According to r2SCAN, Cu on the Zn site in Ir₉V₂Zn (space group P4/mmm) (substituted fraction x = 1/4) has an electronic density of states near the Fermi level (within about 0.4 eV) of 0.739 states/eV per atom. At the PBEsol level, a neutral Ni-site vacancy (next to 8 Al and 6 Ni) in Al₂CuNi₃ (space group P4/mmm) (simulation box of 24 atoms) (remark: doubtful: the average over energy may be far from the value at the Fermi level itself, and can even change the other way) shows an electronic density of states near the Fermi level (within about 0.4 eV) of 0.468 states/eV per atom. At the r2SCAN level, AlCu₅Pt₆ (space group Cmmm) shows an electronic density of states near the Fermi level (within about 0.4 eV) of 0.567 states/eV per atom. At the AM05 level, GeMo₂Si₇V₂ (space group Cm) shows an electronic density of states near the Fermi level (within about 0.4 eV) of 0.321 states/eV per atom. According to HSE06, CFe₃Sn (space group Pm-3m) has an electronic density of states near the Fermi level (within about 0.4 eV) of 0.147 states/eV per atom. At the LDA level, Al on the Co site (site 3 of 4) in Co₇Fe (space group P-6m2) (3.57% Al-doped) shows an electronic density of states near the Fermi level (within about 0.4 eV) of 1.305 states/eV per atom, a spin polarization ratio near the Fermi energy of -28.12 %, a M_tot per cell of 49.15 Bohr magnetons and a largest single-site spin moment (m_max) of 2.177 Bohr magnetons. According to vdW-DF, a neutral Te-on-Pt antisite in PtTaTe₅ (space group Cmcm) (simulation box of 42 atoms) (remark: doubtful) has an electronic density of states near the Fermi level (within about 0.4 eV) of 0.338 states/eV per atom. According to r2SCAN, a neutral Ga-on-Al antisite in Ga2Al (space group P4/mmm) (54-atom cell) has an electronic density of states near the Fermi level (within about 0.4 eV) of 0.364 states/eV per atom. According to HSE06, a neutral Pt-on-Cu antisite (site 2 of 3) in Cu₅Pt₃ (space group R-3m) (simulation box of 32 atoms) has an electronic density of states near the Fermi level (within about 0.4 eV) of 0.302 states/eV per atom. According to rev-vdW-DF2, Sn on the Ga site (12-fold site) in Ga₇Pt₂Sc (space group Fmmm) (substituted fraction x = 1/21) has an electronic density of states near the Fermi level (within about 0.4 eV) of 0.285 states/eV per atom. At the AM05 level, Al₂Co₂HfIr₂Mn (space group P-4m2) shows an electronic density of states near the Fermi level (within about 0.4 eV) of 0.340 states/eV per atom, a spin polarization ratio near the Fermi energy of 29.88 % and a largest single-site spin moment (m_max) of 3.079 Bohr magnetons. According to optPBE-vdW, Ta substituting for Ti in Ti4Ir7Si6 (space group Im-3m) (1 in 8) has an electronic density of states near the Fermi level (within about 0.4 eV) of 0.796 states/eV per atom. At the HSE06 level, O on the N site (site 4 of 4) in N₃Nb₂Ta (space group Imm2) (substituted fraction x = 1/12) shows an electronic density of states near the Fermi level (within about 0.4 eV) of 0.096 states/eV per atom. At the PBEsol level, In on the Cu site (site 1 of 2) in Cu₃O₄Sr (space group Cmmm) (substituted fraction x = 1/12) shows an electronic density of states near the Fermi level (within about 0.4 eV) of 0.331 states/eV per atom, a spin polarization ratio near the Fermi energy of -0.43 % and a largest single-site spin moment (m_max) of 0.197 Bohr magnetons. At the HSE06 level, In₁₀La₂Ni (space group I4/mmm) (remark: doubtful) shows an electronic density of states near the Fermi level (within about 0.4 eV) of 0.357 states/eV per atom. At the LDA level, NbRuTa₂ (space group Fm-3m) shows an electronic density of states near the Fermi level (within about 0.4 eV) of 0.645 states/eV per atom. At the r2SCAN level, a neutral Te vacancy in Y2Ni2Te (space group P-6m2) (35-atom cell) shows an electronic density of states near the Fermi level (within about 0.4 eV) of 0.880 states/eV per atom. According to r2SCAN, Nb₄O₉Sr₂Ta (space group P4/mmm) has an electronic density of states near the Fermi level (within about 0.4 eV) of 0.182 states/eV per atom. At the r²SCAN+rVV10 level, IrRh₅VW (space group Amm2) shows an electronic density of states near the Fermi level (within about 0.4 eV) of 0.644 states/eV per atom. According to MS1, a neutral W-site vacancy in Si₂Ta₂W (space group P4/mbm) (simulation box of 30 atoms) has an electronic density of states near the Fermi level (within about 0.4 eV) of 0.526 states/eV per atom. At the optPBE-vdW level, As substituting for Si (site 3 of 3) in Sc2CoPt3Si4 (space group P-4m2) (1 in 16) shows an electronic density of states near the Fermi level (within about 0.4 eV) of 0.494 states/eV per atom. At the r²SCAN+rVV10 level, MoNi₇ (space group P-6m2) shows an electronic density of states near the Fermi level (within about 0.4 eV) of 1.363 states/eV per atom. According to SCAN, a neutral Si-site vacancy (next to 1 Ge and 3 Sn) in GeSi₄Sn₃ (space group R3) (simulation box of 32 atoms) has an electronic density of states near the Fermi level (within about 0.4 eV) of 0.268 states/eV per atom. At the PBEsol level, a neutral Si vacancy (next to 2 Si and 8 W) in W9NiSi6 (space group C2) (32-atom cell) shows an electronic density of states near the Fermi level (within about 0.4 eV) of 0.493 states/eV per atom. At the r²SCAN+SOC level, CSi₉Sn₂ (space group P3m1) shows an electronic density of states near the Fermi level (within about 0.4 eV) of 0.152 states/eV per atom. According to TM, Y7Au2Te2 (space group Imm2) has an electronic density of states near the Fermi level (within about 0.4 eV) of 0.945 states/eV per atom. At the HSEsol level, Nb₂PdS₆ (space group C2/m) shows an electronic density of states near the Fermi level (within about 0.4 eV) of 0.081 states/eV per atom. At the SOGGA level, Al on the Ga site (10-fold site) in BaGa₆Zn₂ (space group P4/mmm) (substituted fraction x = 1/24) (remark: doubtful) shows an electronic density of states near the Fermi level (within about 0.4 eV) of 0.340 states/eV per atom. At the HSE06 level, layered perovskite distrontium ruthenate shows an electronic density of states near the Fermi level (within about 0.4 eV) of 0.384 states/eV per atom. At the r²SCAN+SOC level, Cd on the Y site (next to 1 Sn and 5 Te) in SnTe₄Y₄ (space group C2/m) (12.5% Cd-doped) shows an electronic density of states near the Fermi level (within about 0.4 eV) of 0.214 states/eV per atom. According to PBEsol, a neutral Si vacancy (site 1 of 3) in W2GeSi3 (space group P21/m) (24-atom cell) has an electronic density of states near the Fermi level (within about 0.4 eV) of 0.349 states/eV per atom. At the rVV10 level, Bi on the Se site (site 8 of 10) in MoNb₂Se₁₀Ta₂ (space group Cm) (substituted fraction x = 1/30) shows an electronic density of states near the Fermi level (within about 0.4 eV) of 0.600 states/eV per atom.